Simulation summary

[DFT-r2SCAN] KCu2GaS3 in Ama2: formation enthalpy = -0.71 eV per atom
[DFT-r2SCAN] TlBiSiTe4 in #23: formation enthalpy = -0.18 eV per atom
[DFT-r2SCAN] CdTi(BO3)2 in #148: formation enthalpy = -2.59 eV per atom
[DFT-r2SCAN] Rh-Cd-In compound Rh5Cd2In37 in #89: formation enthalpy = -0.14 eV per atom